DFT-PBE predicts that Sc2Fe2In in P4/mbm, no. 127 has a lattice constant a of 6.970 Å and a lattice constant c of 3.711 Å. DFT-PBEsol gives BaZrO2Se in P4/mmm, no. 123 (at 5 GPa) a computed band gap of 1.55 eV. DFT-PBE gives BaTiTe2H2 in Pmm2, no. 25 (+0.75% biaxial strain in the (100) plane) a lattice constant a of 3.831 Å, a lattice constant b of 4.232 Å, a lattice constant c of 7.642 Å, a density of 5.929 g/cm³, a mean distance to the nearest neighbour of 2.361 Å and a shortest distance from H to its first shell of neighbours of 1.810 Å. DFT-PBEsol gives LiFeMn2O6 in R3, no. 146 a volume of 9.1 Å³ per atom. DFT (r2SCAN) gives potassium niobate in Amm2, no. 38 (-2.25% biaxial strain in the (100) plane) (remark: doubtful: it includes the strain energy of another functional's geometry) an energy relative to the unstrained cell of 18.95 meV/atom. DFT-PBEsol gives LiC in Immm, no. 71 (-1.5% biaxial strain in the (100) plane) a hole mass (harmonic mean over directions) of 1.756 m_e, an energy relative to the unstrained cell of 2.277 meV/atom and a mean in-plane stress, positive in tension of -2.194 GPa. PBE+D3(BJ) predicts that SnGe2SiO8 in C2/m, no. 12 (+1% uniaxial strain along [001]) has a computed smallest direct gap of 1.704 eV. DFT (LDA) predicts that Pt2PdNiSi4 in Pm, no. 6 has a density of states within about 0.2 eV of the Fermi level of 0.264 states/eV per atom. PET-MAD-S 1.6 (machine-learned potential) predicts that lithium tetrafluoroaluminate in P-43m, no. 215 has a shear modulus (Hill average) of 23.46 GPa, a Young's modulus (Hill average) of 60.52 GPa, an elastic constant C11 of 63.47 GPa, an elastic constant C12 of 40.20 GPa, an elastic constant C44 of 37.39 GPa and a Poisson's ratio (Hill average) of 0.290. GFN1-xTB (tight binding) predicts that SnSi3C4 in P-43m (+1% uniaxial strain along [111], other dimensions held) has an energy relative to the unstrained cell of 1.409 meV/atom and a uniaxial stress, positive in tension of 3.834 GPa. HSE06@PBE predicts that Na4MoWO8 in F-43m, no. 216 (+2.4% uniaxial strain along [110]) has a computed band gap of 6.34 eV. DFT-PBEsol gives titanium dioxide in P3121, no. 152 (on the lattice of SnO2) a computed band gap of 3.57 eV. In the lab, unstrained TiO2 (phase not stated) shows a band gap of 3.0 eV (298 K). DFT-PBE gives WGeSi in I4mm, no. 107 (+1.5% biaxial strain in the (001) plane) a volume of 14.9 Å³ per atom. DFT (LDA) gives KAg4In6 in P-6m2, no. 187 a density of states within about 0.4 eV of the Fermi level of 0.330 states/eV per atom, a shear modulus (Hill average) of 19.60 GPa, a Young's modulus (Hill average) of 53.32 GPa, an elastic constant C11 of 85.78 GPa, an elastic constant C12 of 59.12 GPa and an elastic constant C13 of 46.11 GPa. PET-OMat-S (machine-learned potential) gives Ta3Nb2C5 in C2/m, no. 12 a shear modulus (Hill average) of 174.6 GPa, a Young's modulus (Hill average) of 439.3 GPa, a Poisson's ratio (Hill average) of 0.258, a longitudinal speed of sound in a polycrystal of 6.799 km/s, a transverse speed of sound in a polycrystal of 3.884 km/s and an elastic Debye temperature of 572.4 K. PET-OMat-S (machine-learned potential) predicts that HfFe5Sn2Ge2 in Cm (+1% biaxial strain in the (100) plane) has an energy relative to the unstrained cell of 2.154 meV/atom and a mean in-plane stress, positive in tension of 2.042 GPa.